| compound | case | theory | remark | Zr 3d binding energy shift with respect to the pristine bulk [eV] |
|---|---|---|---|---|
| monoclinic ZrO₂ | Cl-for-O substitution paired with interstitial H, charge +2, on the O site with 3 Zr at 2.05 to 2.16 Å, atom: Zr with 6 O at 2.04 to 2.27 Å and 1 Cl at 2.68 Å, 2.7 Å from the defect | PBEsol ΔSCF on r2SCAN geometries | such values missed their lab check, which had only other elements | 0.49 |